{"compound": "Si(110), with one H on each top Si atom", "system": "reaction Si-H* + Si2Cl6 → Si-Si(SiCl3)Cl2* + HCl (ligand exchange on a hydrogen-ended surface; SiCl3 = trichlorosilyl), 1.25 nm² cell", "method": "r²SCAN+rVV10", "length of the new Si-Si bond in the product [Å]": 2.39}